We ran DFT-PBEsol on the Σ3 (112)[1-10] symmetric tilt grain boundary in bcc Mo (remark: not checked against measurements) and found that its W_sep is 5.94 J m⁻². We ran DFT-PBEsol on the C-decorated interface (3.5 C/nm²) between two L1_2-phase Al3Sc(111) crystals (aligned leads with parallel close-packed rows, layers given bottom to top) (remark: the same calculation in r2SCAN missed its lab check; an idealized interface; a lower structure may exist) and found that its W_sep (weakest cleavage plane) is 2.56 J m⁻². When the Si-terminated fluorite CoSi2(111)/H/Si-terminated fluorite CoSi2(111) junction with 8.2 H atoms/nm² (aligned leads with parallel close-packed rows, layers given bottom to top) is calculated with RPBE (remark: the same calculation in r2SCAN missed its lab check; an idealized interface), the W_sep (weakest cleavage plane) is 1.75 J m⁻². When the Σ51 (551)[1-10] symmetric tilt grain boundary in rock-salt TiC is calculated with DFT-PBEsol (remark: not checked against measurements), the W_sep is 5.70 J m⁻². When the (113) twin boundary in MnP-type NiSi is calculated with DFT-r2SCAN (remark: not checked against measurements), the W_sep is 2.81 J m⁻². We ran DFT-PBEsol on the Σ51 (117)[1-10] symmetric tilt grain boundary in diamond-cubic C (remark: not checked against measurements; a lower structure may exist; may not be converged) and found that its W_sep is 7.36 J m⁻². When the Al (fcc) symmetric tilt GB (Σ83, plane (735), axis [11-2]) is calculated with DFT-r2SCAN (remark: not checked against measurements), the W_sep is 1.51 J m⁻². When (11-25)/(11-25) symmetric tilt interface with common [1-100] axis between two grains of hcp Hf is calculated with DFT-PBEsol (remark: not checked against measurements; a lower structure may exist; may depend on the cell's size), the W_sep is 3.55 J m⁻². We ran DFT-PBEsol on the θ-CuAl2(110) homojunction with Al/Al2 terminations and an interfacial O coverage of 3.3 atoms nm⁻² (lower layer first, close-packed rows parallel) (remark: the same calculation in r2SCAN missed its lab check; an idealized interface) and found that its W_sep (weakest cleavage plane) is 2.42 J m⁻². We ran DFT-r2SCAN on the (311) twinning boundary in the β polymorph of Ga2O3 (remark: not checked against measurements; a lower structure may exist; the cut leaves faces that lie above the crystal's plain ones) and found that its W_sep is 1.92 J m⁻². We ran DFT-PBEsol on the (114)[1-10] symmetric tilt grain boundary in β-Sn (remark: not checked against measurements; a lower structure may exist; may depend on the cell's size) and found that its W_sep is 0.91 J m⁻². We ran DFT-r2SCAN on the (331) twin boundary in C54 TiSi2 (with a the shortest axis and c the longest) (remark: not checked against measurements) and found that its W_sep is 2.98 J m⁻². We ran RPBE on the CsCl-type IrAl(110)/7.9 O atoms per nm²/CsCl-type IrAl(110) junction (lower layer first, close-packed rows parallel) (remark: the same calculation in r2SCAN missed its lab check; an idealized interface; a lower structure may exist) and found that its W_sep (weakest cleavage plane) is 2.12 J m⁻². We ran DFT-r2SCAN on the (11-22)[1-100] symmetric tilt grain boundary in AlB2-type TiB2 (remark: not checked against measurements) and found that its W_sep is 4.51 J m⁻². We ran DFT-r2SCAN on the bcc tungsten (110) junction containing 3.5 sulfur atoms per square nanometre at the interface (lower layer first, close-packed rows parallel) (remark: this method missed its lab check; an idealized interface) and found that its W_sep (weakest cleavage plane) is 4.59 J m⁻². We ran DFT-PBEsol on the fcc Rh(001)/O (15.6 atoms/nm²)/fcc Rh(001) interface (lower layer first, close-packed rows parallel) (remark: the same calculation in r2SCAN missed its lab check; an idealized interface) and found that its W_sep (weakest cleavage plane) is 1.53 J m⁻². When (11-27)/(11-27) symmetric tilt interface with common [1-100] axis between two grains of hcp Re is calculated with RPBE (remark: not checked against measurements; may depend on the cell's size), the W_sep is 4.70 J m⁻². When the C54 TiSi2(001) / 15.4 O atoms per nm² / bcc Mo(110) junction (written from lowest layer to highest, supercell of 4:11 surface cells, strained by no more than 2%, each crystal's close-packed rows at 13° to those just beneath, a-axis shortest, c-axis longest) is calculated with DFT-PBEsol (remark: the same calculation in r2SCAN missed its lab check; an idealized interface; the parted faces rebuild; a lower structure may exist), the W_sep (weakest cleavage plane) is 0.81 J m⁻². When the (10-11) twin in WC-type TaN is calculated with DFT-PBEsol (remark: not checked against measurements), the W_sep is 5.09 J m⁻². We ran DFT-r2SCAN on Sigma-3 (22-1)/(001)[1-10] asymmetric tilt grain boundary in face-centered cubic Au (remark: not checked against measurements) and found that its W_sep is 1.69 J m⁻². We ran DFT-PBEsol on the (112)[1-10] symmetric tilt grain boundary in C11b WSi2 (remark: not checked against measurements) and found that its W_sep is 3.80 J m⁻². When the (11-21) twin in WC-type MoP is calculated with DFT-r2SCAN (remark: not checked against measurements), the W_sep is 3.90 J m⁻². We ran DFT-r2SCAN on the Σ7 (321) twin boundary in B20 CoSi (remark: not checked against measurements; r2SCAN probably overstates its magnetism) and found that its W_sep is 3.19 J m⁻². When the Σ5 (001) twist grain boundary in CsCl-type RuAl is calculated with RPBE (remark: not checked against measurements; a lower structure may exist; the work of separation may be too high), the W_sep is 3.28 J m⁻². When the (-101) twin boundary in monoclinic HfO2 is calculated with DFT-r2SCAN (remark: not checked against measurements), the W_sep is 2.49 J m⁻². We ran DFT-r2SCAN on the Σ21 (541)[-111] symmetric tilt grain boundary in bcc Nb (remark: not checked against measurements; may depend on the cell's size) and found that its W_sep is 3.83 J m⁻². When the fcc Cu(111)/H (12 atoms/nm²)/fcc Cu(111) interface (aligned leads with parallel close-packed rows, layers given bottom to top) is calculated with DFT-PBEsol (remark: the same calculation in r2SCAN missed its lab check; an idealized interface), the W_sep (weakest cleavage plane) is 2.08 J m⁻². When the Σ77 (645)[11-2] symmetric tilt grain boundary in fcc Ir is calculated with DFT-r2SCAN (remark: not checked against measurements), the W_sep is 4.07 J m⁻². When (20-27)/(20-27) symmetric tilt interface with common [1-210] axis between two grains of hcp Ru is calculated with DFT-r2SCAN (remark: not checked against measurements; a lower structure may exist; the work of separation may be too high; may not be converged; the cut leaves faces that lie above the crystal's plain ones), the W_sep is 5.25 J m⁻². We ran DFT-r2SCAN on the Σ83 (735)[11-2] symmetric tilt grain boundary in rock-salt MgO (remark: not checked against measurements) and found that its W_sep is 2.43 J m⁻². When the Σ3 (110) twist grain boundary in CsCl-type NiAl is calculated with DFT-r2SCAN (remark: not checked against measurements), the W_sep is 3.00 J m⁻². We ran DFT-PBEsol on the hcp Ru(0001) / 7.3 O atoms per nm² / CsCl-type NiAl(110) junction (from bottom to top, 13:7 cell coincidence, strain no more than 1.1%, close-packed rows aligned) (remark: the same calculation in r2SCAN missed its lab check; an idealized interface; the parted faces rebuild; a lower structure may exist) and found that its W_sep (weakest cleavage plane) is 2.89 J m⁻².